| compound | space group | case | functional | result |
|---|---|---|---|---|
| AuK4Br2Cl | P2/m, no. 10 | - | optB88-vdW | effective mass of electrons 0.69 m0 |
| AlGaNAs | P3m1, no. 156 | at 3 GPa | TM | average DOS within approximately ±0.2 eV of the Fermi level 0.139 states/eV per atom |